Simulation summary

Ni4AlGeSi2 (space group P1) | DFT-r2SCAN | formation energy: -0.40 eV/atom
SrTe (space group P63/mmc) | r²SCAN+rVV10 | ρ_calc: 3.91 g cm⁻³ | cohesive energy: 4.06 eV/atom [experiment: SrTe (Fm-3m): cohesive energy 165 kcal/mol, or 3.58 eV per atom; SrTe (rock-salt, Fm-3m): density 4.83 g/cm³]
AuNb4C3 (space group P63/mmc) | DFT (LDA) | cell volume per atom: 12.6 Å³ per atom
Ga7Sc23Pd2O48 (space group P1), start: r²SCAN | GW (G0W0 from r²SCAN) | computed E_g: 2.64 eV
In8Bi7GdS24 (space group Cm) | HSEsol | magnetization M: 0.17 μB/atom
LaAuSb (space group P63/mmc), (10-14) surface | DFT-r2SCAN | surface energy γ: 0.72 J m⁻²
V2O5 (space group C2/m), (100)-oriented surface | r²SCAN+U+rVV10 | surface energy γ: 0.34 J m⁻²
(AsF5)15(COF4) (space group Cm) | r²SCAN+D4 | formation energy: -2.17 eV/atom
Cu3Nd4Sb8 (space group P-42m), (100)-oriented surface | DFT-r2SCAN | surface energy γ: 0.81 J m⁻²
VAlFeO4 (space group Imma) | r²SCAN+rVV10 | largest site-resolved magnetic moment: 3.40 μ_B | saturation magnetization: 0.33 T | energy of the lowest non-ferromagnetic order relative to the ferromagnetic state: -137 meV per magnetic atom
Ba12Sr4Ca7Mo8O45(BO3) (space group P1), (001) surface | DFT-r2SCAN | surface energy γ: 0.82 J m⁻²
LiSbO3 (space group R-3) | DFT-HSE06 | computed smallest direct gap: 5.06 eV
Cu2Ge2WSe4S4 (space group P-42m) | DFT-HSE06 | computed smallest direct gap: 1.76 eV | computed E_gap with SO coupling: 1.47 eV
SmBa2TlO5 (space group Pnma) | DFT-HSE06 (remark: 4f levels left out) | computed E_g: 2.13 eV
YAl15N16 (space group Pmm2) | DFT-r2SCAN | cell volume per atom: 10.8 Å³ per atom
Nb2Zr6BaSb4S24 (space group P-31m) | DFT-r2SCAN | ρ_calc: 3.23 g cm⁻³ | cohesive energy: 4.77 eV/atom
W3TiCs2O12 (space group R3m) | DFT-HSE06 | computed smallest direct gap: 3.97 eV
InSbSe (space group P3m1), (0001) surface | DFT-r2SCAN | surface energy γ: 0.04 J m⁻²
W2Ta2LaO11ClF (space group P21/m) | r²SCAN+D4 | formation energy: -2.81 eV/atom
CuAsTe (space group Pnma), compare: mixture | RPBE against the same mixture relaxed again | energy above the competing-phase mixture (RPBE): 16 meV per atom
ordered GaSb0.75As0.25 (space group P3m1) | r²SCAN+rVV10 | cell volume per atom: 27.0 Å³ per atom
InCuSeS (space group I212121) | DFT-r2SCAN | cell volume per atom: 22.8 Å³ per atom
PdPt2Si (space group Cmcm) | DFT-r2SCAN | formation energy: -0.61 eV/atom
zincochromite (Cr2ZnO4) | DFT-r2SCAN | modulus of rigidity: 76 GPa | Young modulus: 203 GPa